Calculated properties

crystal & space group & case & functional & remark & result \\
\hline
NbSi4C5 & R3m, no. 160 & - & BEEF-vdW & - & density of states N(E) averaged over approximately EF ± 0.4 eV 0.232 states/eV per atom \\
Hf4VS9Te & P3m1, no. 156 & neutral Hf vacancy (site 3 of 4), relative to the pure elements, supercell of 45 atoms & rVV10 & - & formation enthalpy 7.15 eV \\
magnesium chromate (MgCrO4) & C2/m, no. 12 & neutral O vacancy (site 2 of 5), supercell size: 24 atoms & DFT-HSE06 & - & maximum atomic displacement in the host lattice 0.330 Å \\
Ga2TeSe4 & C2/m, no. 12 & - & DFT (LDA) & doubtful & CBM effective mass 0.35 m_e \\
magnesium orthovanadate (Mg3V2O8) & Cmce, no. 64 & substitutional Ge impurity at the Mg site (site 1 of 2), 1 out of 6 & DFT-r2SCAN & doubtful: it includes the strain energy of another functional's geometry & energy of substitution 5.06 eV \\
MnCo4Ni4 & I4/mmm & - & DFT-r2SCAN & - & incompressibility 199 GPa \\
Zr2BTe & P63/mmc & - & DFT-PBEsol & - & density of states N(E) averaged over approximately EF ± 0.4 eV 0.449 states/eV per atom \\
Cu2HgSnSe2S2 & Fmm2, no. 42 & - & BEEF-vdW & doubtful: it includes the strain energy of another functional's geometry & formation energy from the elements -0.26 eV/atom \\
CoGeO3 & C2/c & - & DFT-PBEsol & - & net magnetic moment μ 0.60 μB per atom \\
Mn3Co4Ga & I4/mmm & - & DFT-r2SCAN & - & net magnetic moment μ 1.52 μB per atom \\
YPd2Sn2 (100) & P4/nmm, no. 129 & film thickness 4.4 Å & r2SCAN+SOC & doubtful: it includes the strain energy of another functional's geometry & γ_surf 0.89 J m⁻² \\
TaMo10 (100) & C2/m, no. 12 & film thickness 11.2 Å & r2SCAN+SOC & - & γ_surf 3.48 J m⁻² \\